Computed values

DFT-r2SCAN gives orthorhombic Zn₅Al intermetallic in Cmmm, No. 65 a Bader volume averaged over Zn sites of 15.1 Å³ and a Bader volume averaged over Al sites of 12.6 Å³.